Computed values

the reaction CNH2* → NH2* + C* on Si-terminated ZrSi2(021) (axes c < a < b) / rev-vdW-DF2 (remark: not checked against measurements) / ΔE of reaction with adsorbates at infinite separation: -1.63 eV
a-HfO₂ with a surface OH coverage of 6.7 per nm², reaction HfCl4 → HfCl3* + Cl* at a full inhibitor layer of trimethoxy(propyl)silane (bound by Si(nPr)(OMe)3 + H* → SiC5H13O2* + CH4O; 2.5 per nm²), 1.19 nm² periodic slab model / rev-vdW-DF2//r2SCAN+rVV10 (remark: not checked against measurements; in the adsorbed product the ligand only bridges to the surface; one patch of a glass that a learned potential made) / ΔE_r for forming the adsorbed products from the non-interacting reactants: -1.01 eV
the reaction Ta(CO)* → Ta* + CO* on N-terminated ε-TaN(10-11) / r2SCAN+rVV10//rev-vdW-DF2 (remark: this method puts whole depositions too far uphill) / ΔE of reaction with adsorbates at infinite separation: 1.29 eV
the reaction MoOI2* → MoOI* + I* on Mo(110) / optB88-vdW//rev-vdW-DF2 (remark: this method puts whole depositions too far uphill) / ΔE of reaction with adsorbates at infinite separation: -0.47 eV
*Al(CH₃)₂ + *RhCl(CO)₂ → *Al(CH₃)₂Cl + *Rh(CO)₂ on the mixed Al/Rh-terminated RhAl(110) surface / optB88-vdW//rev-vdW-DF2 (remark: this method puts whole depositions too far uphill) / ΔE of reaction with adsorbates at infinite separation: -0.88 eV
*CH₃N(CH₂)CH₃ + *O → *CH₃N(CH)CH₃ + *OH on Ru(0001) / rev-vdW-DF2 (remark: not checked against measurements) / ΔE of reaction with adsorbates at infinite separation: 0.48 eV
the reaction Mo(NH3)F3* → Mo(NH2)(HF)F2* on Mo/N-terminated β-Mo2N(001) / rev-vdW-DF2 (remark: this method puts whole depositions too far uphill) / ΔE of reaction with adsorbates at infinite separation: 0.92 eV
TaHCl₄(ads) → TaCl₄(ads) + H(ads) on Al-terminated Al₃Ta(110) / rev-vdW-DF2 (remark: this method puts whole depositions too far uphill; the program warned about an electronic state) / ΔE of reaction with adsorbates at infinite separation: -0.09 eV
amorphous SiO2 with 4.1 OH per nm², reaction [C2H3O2]* + MoF6 → F* + [C2H3O2]MoF5 at a full inhibitor layer of acetic acid (bound by AcOH + OH* → C2H3O2* + H2O; 3.4 per nm²), 1.45 nm² cell / r2SCAN+rVV10 (remark: not checked against measurements; one patch of a glass that a learned potential made; the separated products may be too high; the slab has a lower form) / net reaction energy with reactants and products at infinite separation: -0.19 eV
a-TiO₂ with a surface OH coverage of 4.1 per nm², reaction O-H* + Ru(EtCp)2 → O-Ru(EtCp)* + EtCpH (Ru(EtCp)2 = bis(ethylcyclopentadienyl)ruthenium) at a full inhibitor layer of ethanol (bound by EtOH + OH* → C2H5O* + H2O; 4.1 per nm²), less one molecule per cell,, 1.46 nm² periodic slab model / optB88-vdW//r2SCAN+rVV10 (remark: not checked against measurements; one patch of a glass that a learned potential made) / ΔE_r for forming the adsorbed products from the non-interacting reactants: 0.20 eV
splitting of SiBr₃CH₃* into SiBr₃* and CH₃* on the TaSi₂(101̄2) surface with silicon as the outermost layer / optB88-vdW//rev-vdW-DF2 (remark: not checked against measurements) / ΔE of reaction with adsorbates at infinite separation: -0.50 eV
clean Si(001)-2x1, reaction GeH3SiH3(g) → GeH3* + SiH3* (dissociative adsorption; the two halves go to opposite ends of two neighbouring dimers) at whichever two nearby dimer atoms give the lowest path (bare Si and bare Si), 2.36 nm² simulation cell / r2SCAN+rVV10 (remark: not checked against measurements; other bonds change too) / energy of the product relative to the separated reactants: -3.46 eV
reaction Rh(cyclo[CH2CH2CHCHCH2CHCHCH])(Cp)* → Rh(Cp)* + cyclo[CH2CH2CHCHCH2CHCHCH]* on Rh(211) / optB88-vdW//rev-vdW-DF2 (remark: this method puts whole depositions too far uphill) / ΔE of reaction with adsorbates at infinite separation: -0.75 eV
elementary step CH₃NH₂* → CH₃NH* + H* on the Ni-terminated (100) surface of δ-Ni₂Si (axes b < a < c) / RPBE//rev-vdW-DF2 (remark: not checked against measurements) / ΔE of reaction with adsorbates at infinite separation: 0.37 eV
clean W(110), reaction HfI4 → HfI3* + I* at a full inhibitor layer of (dimethylamino)trimethylsilane (bound by SiMe3(NMe2) → SiC5H14N* + ½ H2; 2.0 per nm²), 1.48 nm² periodic slab model / r2SCAN+rVV10 (remark: not checked against measurements; the inhibitors move aside, over an unknown barrier) / ΔE_r for forming the adsorbed products from the non-interacting reactants: -2.08 eV
CCHCHCCHC(ads) → CCHCHC(ads) + CHC(ads) on C54-phase TiSi₂(111) with Si termination / optB88-vdW//rev-vdW-DF2 (remark: not checked against measurements; the surface itself rearranges) / ΔE of reaction with adsorbates at infinite separation: 0.68 eV
clean InP (110), reaction Be (adatom) + In (top layer) → Be (top layer) + In (adatom) (an adatom's exchange into the top layer), 1.47 nm² simulation cell / RPBE//r2SCAN+rVV10 (remark: not checked against measurements) / reaction energy: -1.44 eV
reaction Ir(hfac)(CO)2* → Ir(hfac)(CO)* + CO* on Ir(111), hfac: hexafluoroacetylacetonate / RPBE//rev-vdW-DF2 (remark: this method puts whole depositions too far uphill) / ΔE of reaction with adsorbates at infinite separation: -0.38 eV
NH₂/NH-terminated β-Si₃N₄(0001) (6.0 and 6.0 nm⁻², respectively), reaction N-SiH2I* + H → N-SiHI* + H2 (hydrogen abstraction by a radical; following N-H* + SiH2I2 → N-SiH2I* + HI; the grafted Si is bonded to one NH of the surface), computational cell spanning 1.50 nm^2 / HSE06-D3(BJ)//r2SCAN+rVV10 with a CCSD(T) cluster correction (remark: not checked against measurements) / reaction energy after byproduct desorption, relative to the separated reactants: -0.65 eV / reaction energy ΔE from non-interacting reactants to adsorbed products, desorption not included: -0.73 eV / energy required to desorb the gaseous product: 0.07 eV
Cu2O(100) with 5.6 bridging OH per nm² (a model of copper's native oxide), reaction O-[C3H9Si]* + MoCl5 → O-MoCl4* + [C3H9Si]Cl at a full inhibitor layer of (dimethylamino)trimethylsilane (bound by SiMe3(NMe2) + H* → SiC3H9* + C2H7N; 2.8 per nm²), 1.43 nm² cell / optB88-vdW//r2SCAN+rVV10 (remark: not checked against measurements) / net reaction energy with reactants and products at infinite separation: -1.15 eV
H elimination from the CH₃CH(CH₂)CH₃ ligand of Ti(CH₃CH(CH₂)CH₃)Cl₃* to give Ti(CH₃C(CH₂)CH₃)Cl₃* and H* on Al-terminated Al₃Ti(110) / r2SCAN+rVV10//rev-vdW-DF2 (remark: this method puts whole depositions too far uphill) / ΔE of reaction with adsorbates at infinite separation: 0.47 eV
splitting of Al(CH₃)Cl₂* into AlCl₂* and CH₃* on the RuAl(100) surface with aluminum as the outermost layer / optB88-vdW//rev-vdW-DF2 (remark: this method puts whole depositions too far uphill) / ΔE of reaction with adsorbates at infinite separation: 0.71 eV
a-Al₂O₃, reaction Al-O + CH3OH → Al-OCH3 + H-O of one molecule with one Al-O bond, 3-bond average, typical sites / r2SCAN on r2SCAN+rVV10 geometries (remark: the same calculation in r2SCAN+rVV10 missed its lab check on reaction energies; a learned potential made the glass; the search is unsure in glasses with a metal; many such bonds gave no path; at some sites the attacked bond doesn't fully break; at some sites it includes a lasting rearrangement of the glass) / ΔE_rxn (vs. free molecule + empty glass, negative = favourable): 3.69 eV
reaction Ru(CH3NC(CH3)NCH2)* → Ru* + CH3NC(CH3)NCH2* on Ru/Si-terminated CsCl-type RuSi(110) / RPBE//rev-vdW-DF2 (remark: this method puts whole depositions too far uphill) / ΔE of reaction with adsorbates at infinite separation: 0.44 eV
loss of one H atom from adsorbed CH₂NH to the Co/Si-terminated CoSi(100) surface, leaving CHNH* and H* / RPBE//rev-vdW-DF2 (remark: not checked against measurements) / ΔE of reaction with adsorbates at infinite separation: 0.48 eV
bare (001) surface of monoclinic WO₃, reaction SiMe3(NMe2) → SiMe3* + NMe2* (dissociative adsorption), 1.08 nm² simulation cell / r2SCAN+rVV10 (remark: not checked against measurements; a structure isn't fully relaxed) / energy of the product relative to the separated reactants: -1.00 eV
otherwise clean GaN(101̄0) surface, reaction CH3* + H* → CH2* + H2(g) (elimination from an adsorbed fragment; the group's H leaves with the other site's H) at two bonded surface atoms (Ga-CH3 and N-H), 1.32 nm² simulation cell / r2SCAN+rVV10 (remark: not checked against measurements) / ΔE_rxn (separated products, best site found): 2.67 eV
reaction Sc(CH3CH(CH2)CH3)Cl2* → Sc(CH3C(CH2)CH3)Cl2* + H* on Al/Sc-terminated Al3Sc(111) / rev-vdW-DF2 (remark: this method puts whole depositions too far uphill) / ΔE of reaction with adsorbates at infinite separation: -0.10 eV
hydrogenated amorphous silicon carbide (SiC:H) with 42% H (modelled as Si40C44H60), reaction Si-Si + NH3 → Si-NH2 + H-Si of one molecule with one Si-Si bond, at one 2.39 Å bond picked for a low product, with the attacked Si bonded to 1 H, 2 C and 1 Si, and the leaving Si to 2 C and 2 Si at angles of 95°, 115° and 130° to the bond / r2SCAN on r2SCAN+rVV10 geometries (remark: the same calculation in r2SCAN+rVV10 missed its lab check on reaction energies; the glass is a bond-switching model) / ΔE_rxn (vs. free molecule + empty glass, negative = favourable): -0.14 eV
otherwise hydrogen-covered germanium (110) surface, reaction SiH2CH3* → SiH* + CH4(g) (elimination from an adsorbed fragment; the group's CH3 leaves with one of its own H atoms) at two bonded surface atoms (Ge-SiH2CH3 and Ge-H), 1.36 nm² simulation cell / ωB97M-V//r2SCAN+rVV10 (remark: not checked against measurements) / ΔE to the non-interacting products (reaction energy): 2.01 eV / reaction energy to the adsorbed products, before desorption: 1.85 eV / ΔE_des of the gaseous product: 0.16 eV
PF₃* → PF₂* + F* step on the Si-terminated RhSi(011) slab (MnP prototype, axes b < a < c) / r2SCAN+rVV10//rev-vdW-DF2 (remark: not checked against measurements) / ΔE of reaction with adsorbates at infinite separation: -0.85 eV
AlH(CH₃)₂F* + TiF₃* -> Ti(CH₃)F₃* + AlH(CH₃)F* on γ-TiAl(110) with Al termination / rev-vdW-DF2 (remark: this method puts whole depositions too far uphill) / ΔE of reaction with adsorbates at infinite separation: -0.70 eV